| crystal | symmetry | case | functional | remark | result |
|---|---|---|---|---|---|
| gas-phase DEA channel In(O$_{2}$CH)$_{3}$ + e⁻ → In(O$_{2}$CH)$_{2}$ + O$_{2}$CH⁻ | - | - | PBE0-D3(BJ)//ωB97X-D3(BJ) | not checked against measurements | thermodynamic threshold (T = 0 K) 0.59 eV |
| Si adatom on IrSi(011) (MnP prototype, Si-terminated) | - | bulk-truncated surface, most stable termination | PBEsol + transition-state theory with r2SCAN vibrations | the same calculation in r2SCAN missed its lab check on pure metals' adatoms; the perfect crystal would probably distort at 0 K; the crystal distorts easily, so it may depend on the cell | log10 of the in-plane defect diffusivity perpendicular to [100] in cm²/s at 300 °C -7.6 |
| a free-standing (100) film of 6 cation layers cut from polar orthorhombic (Pca21) HfO2 | - | polar axis c, with 2 HF taken up on each face per 25 Å² cell | LDA on r2SCAN+rVV10 geometries | not checked against measurements; sensitive to the arrangement of H | absolute difference in E$_{vac}$ between the top and bottom surfaces 0.00 eV |
| α-Al2O3 | R-3c | F on O's site next to N on O's site, charge 0, C1 symmetry | RPBE at r2SCAN's lattice | - | mean separation of the defect's nitrogen atom from 4 neighbouring aluminum atoms 1.859 Å; mean separation of the defect's fluorine atom from 2 neighbouring aluminum atoms 1.898 Å |
| otherwise clean Si(001)-2×1 | - | reaction SiH2* → SiH* + H* (decomposition of an adsorbed fragment; the group's H moves to a surface Si atom that is bonded to its site) bridging neighbouring atoms of two dimers in one row (Si and Ge), 2.36 nm² cell | transition-state theory on HSE06-D3(BJ)//r2SCAN+rVV10 | r2SCAN+rVV10 missed its lab check on barriers; a state with two lone dangling bonds may have a lower, spin-polarized form | decadic logarithm of the kinetic constant for passing over the barrier, k in s⁻¹, at 400 °C 6.0; decadic logarithm of the kinetic constant for passing over the barrier, k in s⁻¹, at 600 °C 7.7; decadic logarithm of the kinetic constant for passing over the barrier, k in s⁻¹, at 800 °C 8.7; decadic logarithm of the kinetic constant for passing over the barrier, k in s⁻¹, at 1000 °C 9.4 |
| clean Cu(111) | - | reaction MoO2Cl2 → MoO2Cl* + Cl* at a full inhibitor layer of pyridine (bound by pyridine → C5H4N* + ½ H2; 4.7 per nm²), less one molecule per cell,, in-plane cell area 1.48 nm² | optB88-vdW//r2SCAN+rVV10 | not checked against measurements; the inhibitors move aside, over an unknown barrier | ΔE‡ relative to the separated reactants -0.88 eV; ΔE‡ (from the adsorbed state) 0.41 eV; ΔE$_{TS}$ = E$_{TS}$(with inhibitor) − E$_{TS}$(without inhibitor), best site on each surface -0.08 eV; ΔE$_{r}$ for forming the adsorbed products from the non-interacting reactants -1.57 eV |
| Ru | P6$_{3}$/mmc, #194 | Y on Ru's site at the basal ⟨a⟩ edge dislocation, b = 1/3⟨11-20⟩, ξ ∥ ⟨1-100⟩, gliding on (0001), periodic images of the defect 9.3 Å apart along the line | RPBE on PBEsol geometries | the same calculation in r2SCAN missed its lab check in other metals | dislocation binding energy E$_{b}$ (E$_{b}$ > 0 means attraction) 3.02 eV |
| NH$_{3}$ adsorption complex on clean Pd(111) | - | molecularly adsorbed at 0.95 per nm² | RPBE | the same calculation in r2SCAN+rVV10 missed its lab check | adsorption energy, defined as E(adsorbate/surface) − E(surface) − E(free adsorbate) -0.49 eV |
| Mg-Hf codoped zincblende GaN with 4.17% and 4.17% of the cations replaced, respectively | - | fully relaxed, single Ga$_{44}$Mg$_{2}$Hf$_{2}$N$_{48}$ SQS | HSE06 on r2SCAN+rVV10 geometries | not checked against measurements | valence-band-edge shift from the wurtzite phase, referenced to the anions 0.24 eV; conduction band edge position relative to the wurtzite conduction band edge, aligned at the anions -0.20 eV |
| trimethylsilylated α-cristobalite SiO$_{2}$(101) (2.4 OSiMe3/nm², 2.4 OH/nm²) | - | C atom (in a molecule with no bond to the surface; bonded to H, N and C; one of 2 alike) of intact adsorbed pyridine, surface coverage 0.61 nm⁻² | r2SCAN ΔSCF on r2SCAN+rVV10 geometries | its lab check passed, but had no case like this; one of several forms of this termination | C 1s binding energy (referenced to the vacuum level of the adsorbate-free surface, calibrated to one measured line) 290.91 eV |
| clean TiO$_{2}$-terminated (001) surface of tetragonal SrTiO$_{3}$ | - | etch step CH3Cl(g) → CH3 (on 1 O) + Cl (on 1 Ti) (CH3Cl breaking its C-Cl bond), 1.21 nm² slab cell | HSE06-D3(BJ)//r2SCAN+rVV10 | not checked against measurements | reactant adsorption energy before reaction (negative means binding) -0.71 eV; energy of reaction, separated reactants to product -1.59 eV |
| gaseous HfCl2(OtBu) | - | name: (tert-butoxo)dichlorohafnium | ωB97M-V//ωB97X-D3(BJ) | - | cation energy change on optimisation from the neutral molecule's geometry -0.28 eV; energy of the relaxed anion relative to the anion at the neutral geometry -0.03 eV |
| SiH$_{3}$ adlayer on the Si-terminated TaSi$_{2}$(10$\bar{1}$2) surface | - | slab cell with a surface area of 1.53 nm² | RPBE//rev-vdW-DF2 | not checked against measurements; at best metastable in rev-vdW-DF2 | E$_{f}$ per adsorbate at 6.5 nm⁻² (average, referenced to SiH$_{4}$(g) and H$_{2}$(g)) -0.11 eV |
| Co2/Mo(110) | - | most stable horizontal arrangement | r2SCAN+rVV10 | its magnetic state differs between methods | minimum Co–Co distance within the cluster 2.54 Å; shortest adsorbate–Mo(surface) distance 2.41 Å; Σq_Bader over the cluster atoms -0.48 e; m$_{s}$ of the cluster (Hirshfeld, net) 3.8 μB; cluster–substrate binding energy excluding the relaxation of the detached cluster (positive = bound) 7.01 eV |
| substrate-free HfO$_{2}$ film 6 cation layers thick, cut parallel to the (101) plane of the tetragonal P42/nmc crystal | - | Nd in the cation layer nearest the surface, 2 Nd-for-Hf substitution and 1 missing O per 45 Å² cell, nothing adsorbed, axes of the 3.6 × 3.6 × 5.2 Å cell | PBEsol on r2SCAN+rVV10 geometries | the same calculation in r2SCAN+rVV10 missed its lab check; the doped film is only metastable; includes the doped film's leaving its phase with the dopants in the middle | segregation energy from the film's middle (negative if favorable) -0.398 eV per Nd |
| beta-Si3N4 | P63/m | C on Si's site next to interstitial H, charge -3, C1 symmetry | HSE06 at r2SCAN's lattice | further local modes may be missing | C–H bond length at the defect 1.070 Å |